Simulation summary

formula	symmetry	method	result
Ni2ZnIn2	P-3m1	r2SCAN	nickel 3d occupation number per atom 9.0; centroid of the occupied Ni 3d PDOS (EF = 0) -1.65 eV; zinc 3d occupation number per atom 10; centroid of the occupied Zn 3d PDOS (EF = 0) -7.22 eV; indium 5s occupation number per atom 1.2; centroid of the occupied In 5s PDOS (EF = 0) -6.13 eV
MoFeB	Pnma, #62	r2SCAN	molybdenum 4d occupation number per atom 5.2; centroid of the occupied Mo 4d PDOS (EF = 0) -3.39 eV; iron 3d occupation number per atom 6.7; centroid of the occupied Fe 3d PDOS (EF = 0) -3.03 eV; boron 2p occupation number per atom 2.7; centroid of the occupied B 2p PDOS (EF = 0) -4.24 eV
Cs2Rb3LiI6	C2/m, #12	r2SCAN+rVV10	cesium 5p occupation number per atom 6.0; occupied Cs 5p band centre relative to the VBM -6.90 eV; rubidium 4p occupation number per atom 6.0; occupied Rb 4p band centre relative to the VBM -9.60 eV; iodine 5p occupation number per atom 5.7; occupied I 5p band centre relative to the VBM -0.55 eV
MgIr2Cu	C2/m	r2SCAN	iridium 5d occupation number per atom 8.2; centroid of the occupied Ir 5d PDOS (EF = 0) -2.92 eV; copper 3d occupation number per atom 9.7; centroid of the occupied Cu 3d PDOS (EF = 0) -2.91 eV
(NH4)2CO3·H2O	Pnma	r2SCAN+rVV10	carbon 2p occupation number per atom 1.4; occupied C 2p band centre relative to the VBM -5.53 eV; hydrogen 1s occupation number per atom 0.4; occupied H 1s band centre relative to the VBM -7.30 eV; oxygen 2p occupation number per atom 4.9; occupied O 2p band centre relative to the VBM -3.04 eV
Cs5AtBr4	Immm, #71	r2SCAN+rVV10	cesium 5p occupation number per atom 6.0; occupied Cs 5p band centre relative to the VBM -7.08 eV; astatine 6p occupation number per atom 5.7; occupied At 6p band centre relative to the VBM -0.36 eV; bromine 4p occupation number per atom 5.8; occupied Br 4p band centre relative to the VBM -1.04 eV
TiTa3	P4/mmm, #123	r2SCAN	titanium 3d occupation number per atom 2.8; centroid of the occupied Ti 3d PDOS (EF = 0) -1.29 eV; tantalum 5d occupation number per atom 4.1; centroid of the occupied Ta 5d PDOS (EF = 0) -1.68 eV
W4Mo5	I4/mmm, #139	r2SCAN	tungsten 5d occupation number per atom 4.8; centroid of the occupied W 5d PDOS (EF = 0) -3.16 eV; molybdenum 4d occupation number per atom 5.2; centroid of the occupied Mo 4d PDOS (EF = 0) -3.06 eV
V16SiC4	C2/m, #12	r2SCAN	vanadium 3d occupation number per atom 3.9; centroid of the occupied V 3d PDOS (EF = 0) -1.86 eV; silicon 3p occupation number per atom 3.1; centroid of the occupied Si 3p PDOS (EF = 0) -3.85 eV; carbon 2p occupation number per atom 3.5; centroid of the occupied C 2p PDOS (EF = 0) -4.43 eV
La11Cu4Si6	C2/m, #12	r2SCAN	silicon 3p occupation number per atom 3.1; centroid of the occupied Si 3p PDOS (EF = 0) -1.69 eV
NaThO(AsO4)	C2/c	r2SCAN	thorium 6d occupation number per atom 1.4; occupied Th 6d band centre relative to the VBM -3.09 eV; thorium 5f occupation number per atom 0.7; occupied Th 5f band centre relative to the VBM -1.80 eV; arsenic 4s occupation number per atom 0.5; occupied As 4s band centre relative to the VBM -8.65 eV
La(SeO3)F	P21/c	r2SCAN	lanthanum 5d occupation number per atom 1.0; occupied La 5d band centre relative to the VBM -3.56 eV; lanthanum 4f occupation number per atom 0.2; occupied La 4f band centre relative to the VBM -2.63 eV; selenium 4p occupation number per atom 2.1; occupied Se 4p band centre relative to the VBM -4.74 eV